CoGaAl₂O₆ (space group P2/c), (011) surface plane, non-spin-polarized by r2SCAN → γ_surf 1.76 J m⁻²